When CdPSb (C2, No. 5) is calculated with r2SCAN, the harmonic mean of the directional hole effective masses is 0.188 m_e.

When Ag2CdHg3Al2S8 (C2) is calculated with r2SCAN, the harmonic mean of the directional hole effective masses is 0.405 m_e and the formation energy referenced to the Ama2 phases of AgCd2AlS4 and AgHg2AlS4 is -1.850 meV atom⁻¹.

When Ca4Ag4BiSb3 (Pm) is calculated with HSE06, the harmonic mean of the directional hole effective masses is 0.115 m_e and the formation energy referenced to the Pnma phases of CaAgSb and CaAgBi is 1.419 meV atom⁻¹.

We ran r2SCAN on Au4BiK8P2Sb (Imm2, No. 44) (remark: doubtful) and found that its harmonic mean of the directional hole effective masses is 1.226 m_e.

We ran BEEF-vdW on CuMgO7P2 (C2/c, No. 15) (remark: doubtful: the gap is so narrow that the bands may be inverted) and found that its harmonic mean of the directional hole effective masses is 1.920 m_e.

When SnSi2N4 (Pm) is calculated with GFN1-xTB (tight binding) (remark: doubtful), the harmonic mean of the directional hole effective masses is 3.834 m_e.

When BaSr2Te2S (C2/c) is calculated with PBEsol, the harmonic mean of the directional hole effective masses is 0.390 m_e, the isotropic shear modulus μ (Hill approximation) is 22.66 GPa, the Hill Young's modulus E_H is 56.71 GPa, the highest zone-center phonon frequency of the computed cell is 209.4 cm^-1, the formation energy referenced to the C2/c phases of BaSr2S3 and BaSr2Te3 is 41.31 meV atom⁻¹ and the isotropic Poisson ratio (VRH) is 0.251.

We ran LDA on CaSn2Br6 (C2/m) (remark: doubtful) and found that its harmonic mean of the directional hole effective masses is 0.858 m_e.

We ran PBEsol on Na2ThP2 (P-3m1) (remark: doubtful) and found that its harmonic mean of the directional hole effective masses is 1.105 m_e.

When SrY2O4 (Cmcm) is calculated with TASK (remark: doubtful), the harmonic mean of the directional hole effective masses is 1.656 m_e.

We ran r2SCAN on FrLiHgSe2 (I-4m2) and found that its harmonic mean of the directional hole effective masses is 0.447 m_e.

When Se2Si (P-4m2, No. 115) is calculated with SCAN+rVV10 (remark: doubtful), the harmonic mean of the directional hole effective masses is 0.708 m_e.

When a sheet of Bi2SSeI2 (Pm) (2 layers) is calculated with r2SCAN+rVV10, the harmonic mean of the directional hole effective masses is 1.066 m_e.

We ran rev-vdW-DF2 on ReSeTe (P-1) and found that its harmonic mean of the directional hole effective masses is 0.573 m_e.

When Cl6HgPdTl2 (C2/m, No. 12) is calculated with rSCAN (remark: doubtful), the harmonic mean of the directional hole effective masses is 1.708 m_e.

When AuCNS (C2/c, No. 15) is calculated with r2SCAN (remark: doubtful), the harmonic mean of the directional hole effective masses is 1.862 m_e.